Computed values

[r2SCAN meta-GGA] Li2BaAs2 (space group I4/mmm), (100) surface, 6.7 Å film: calculated min. direct gap = 0.468 eV
[r2SCAN meta-GGA] Ti3Ru (space group Immm), (010) surface plane, slab thickness = 4.4 Å: mean NN distance = 2.482 Å, height difference between the highest and lowest nuclei in the film = 2.644 Å, shortest interatomic distance = 2.394 Å